Within DFT-r2SCAN, ZrNb2Ga2 in P4/mbm, tetragonal is found to have an interband imaginary permittivity ε″ at 3 eV of 16 and an interband imaginary permittivity ε″ at 5 eV of 10.
Y6Ni2Ir in Immm, orthorhombic was studied in DFT-r2SCAN, where its PDOS(EF) of yttrium 4d orbitals per eV per atom of Y equals 0.78, its PDOS(EF) of nickel 3d orbitals per eV per atom of Ni equals 0.36 and its PDOS(EF) of iridium 5d orbitals per eV per atom of Ir equals 0.19.
Within r2SCAN+U, TlCuAlF6 in C2, monoclinic is found to have an opposite-spin valence band edge below the VBM of 0.05 eV and an energy separation between the spin-up and spin-down conduction band minima of 2.81 eV.
NiMnSe4 in P2/m was studied in r2SCAN+rVV10, where its bulk elastic modulus equals 47 GPa.
BaSrZnSe3 in Pnma, orthorhombic was studied in r2SCAN+rVV10, where its modulus of rigidity equals 25.5 GPa, its Young's modulus of elasticity equals 64.5 GPa, its Poisson ratio (ν) equals 0.26, its theoretical density equals 5.23 g/cm^3, its bulk modulus B equals 45.5 GPa and its elastic anisotropy index Aᵁ equals 0.10.
Within DFT-r2SCAN, Hf2Zn3Ga3 in Pmmm, orthorhombic is found to have a PDOS(EF) of hafnium 5d orbitals per eV per atom of Hf of 0.57, a PDOS(EF) of zinc 3d orbitals per eV per atom of Zn of 0.011, a PDOS(EF) of gallium 4s orbitals per eV per atom of Ga of 0.012 and a PDOS(EF) of gallium 4p orbitals per eV per atom of Ga of 0.14.
VOF2 in Cc, monoclinic was studied in r2SCAN+U, where its calculated electronic band gap equals 1.9 eV.
Na5CrCl8 in Cmmm, orthorhombic was studied in r2SCAN+U+rVV10, where its electron effective mass m* equals 17.00 m_e.
Sc4Pd4Pt5 in I4/m was studied in DFT-r2SCAN, where its PDOS(EF) of scandium 3d orbitals per eV per atom of Sc equals 0.39, its PDOS(EF) of palladium 4d orbitals per eV per atom of Pd equals 0.24 and its PDOS(EF) of platinum 5d orbitals per eV per atom of Pt equals 0.14.
Within DFT-r2SCAN, La2AuSi in Amm2, orthorhombic (remark: metallic, and in good metals electrons carry most of the heat) is found to have a carrier thermal conductivity at 300 K according to the Wiedemann–Franz law of 6.2 W/(m·K), a B/G of 2.33, a compressional wave velocity of 3.64 km s⁻¹, a transverse acoustic velocity of 1.90 km s⁻¹, a Debye velocity of 2.13 km s⁻¹, a Debye temperature of 210 K and a minimum lattice thermal conductivity of 0.46 W/(m·K).
Within DFT-r2SCAN, ScZr2Cu in P4mm is found to have a volume magnetization μ0M of 0.098 T and a degree of spin polarisation at the Fermi energy of 6 %.
TiNb6Mo5 in Cmmm was studied in DFT-r2SCAN, where its reflectance (λ = 450 nm) equals 58 %, its reflectance (λ = 550 nm) equals 57 %, its reflectance (λ = 633 nm) equals 58 % and its reflectance (λ = 650 nm) equals 58 %.
ErMo2Al4 in I4/mmm, tetragonal was studied in DFT-r2SCAN, where its DOS at the Fermi level equals 0.44 per eV per atom.
Within DFT-r2SCAN, Rh4IrIn5 in P4/mmm, tetragonal (remark: metallic, and in good metals electrons carry most of the heat) is found to have a B/G of 2.61, a compressional wave velocity of 4.75 km s⁻¹, a transverse acoustic velocity of 2.39 km s⁻¹, a Debye velocity of 2.69 km s⁻¹, a Debye temperature of 314 K and a minimum lattice thermal conductivity of 0.82 W/(m·K).
C13H22B2N2Zn in P-1, triclinic was studied in r2SCAN+rVV10, where its pressure coefficient of the band gap dE_g/dP equals -175 meV/GPa, its calculated dE_g/d ln V equals 1.86 eV, its calculated aV (lowest direct gap) equals 1.23 eV and its bulk modulus B equals 10.6 GPa.
Within DFT-r2SCAN, TiIr6Ga5 in Immm, orthorhombic is found to have a number of electrons in occupied 4p states per Ga atom of 2.2 and a mean energy of the filled gallium 4p states measured from the Fermi level of -5.10 eV.
Sr2FeGa3 in P63/mmc, hexagonal was studied in DFT-r2SCAN, where its volume per atom equals 23 Å³/atom.
Within DFT-r2SCAN, BaTa2Nb2O6 in P4/mmm is found to have a mean imaginary dielectric constant ε₂ due to interband transitions at wavelengths of 800 to 2500 nm of 5.7.
Zn5Al7 in Pmm2 was studied in DFT-r2SCAN, where its unscreened plasma energy of the conduction electrons equals 9.53 eV, its minimum unscreened ħω_p over polarizations equals 9.01 eV, its lowest plasmon excitation energy equals 14.86 eV, its −ε1/ε2 at 633 nm equals 0.85, its solar absorptance at zero transmittance equals 12 % and its VLT (10 nm film) equals 8 %.
Within DFT-r2SCAN, TiGa2Al in I-4m2, tetragonal is found to have a real permittivity ε′ at 633 nm of 15 and an imaginary part of the dielectric function at 633 nm of 20.
Mg3Rh2PdIn3 in P-62m, hexagonal was studied in DFT-r2SCAN, where its PDOS(EF) of rhodium 4d orbitals per eV per atom of Rh equals 0.59, its PDOS(EF) of palladium 4d orbitals per eV per atom of Pd equals 0.096, its PDOS(EF) of indium 5s orbitals per eV per atom of In equals 0.083 and its PDOS(EF) of indium 5p orbitals per eV per atom of In equals 0.46.
Within DFT-r2SCAN, MgNiAl3 in P21/m, monoclinic (remark: metallic, and in good metals electrons carry most of the heat) is found to have a B/G of 1.90, a compressional wave velocity of 6.65 km s⁻¹, a transverse acoustic velocity of 3.70 km s⁻¹, a Debye velocity of 4.12 km s⁻¹, a Debye temperature of 485 K and a minimum lattice thermal conductivity of 1.2 W/(m·K).
Mg2RhGe2 in C2/m, monoclinic was studied in DFT-r2SCAN, where its L* value equals 75, its CIELAB a* (+ red, − green) equals 4, its b* equals -1 and its C* (CIELAB color) equals 4.
Hf4AuGa3 in Pmm2, orthorhombic was studied in DFT-r2SCAN, where its unscreened plasma energy of the conduction electrons equals 3.61 eV, its minimum unscreened ħω_p over polarizations equals 2.04 eV, its lowest plasmon excitation energy equals 15.27 eV, its −ε1/ε2 at 633 nm equals 0.17, its solar absorptance at zero transmittance equals 46 % and its VLT (10 nm film) equals 36 %.